Simulation summary

formula, system, functional, remark, doping-induced shift of the fourth-lowest split conduction-band-edge level [eV], CB-edge spectral weight in the fourth-lowest split level [%]
4H-SiC (P63mc) doped with titanium to 3.0×10²¹ cm⁻³ (6.25% of the silicon sites), "uncharged dopants in a regular array, each on a quasi-cubic site next to 4 carbon atoms, r2SCAN lattice as before doping, 3m symmetry at the dopant, SOC ignored", r2SCAN meta-GGA, "not checked against measurements; another form is close in energy, and other methods may prefer it", 0.267, 11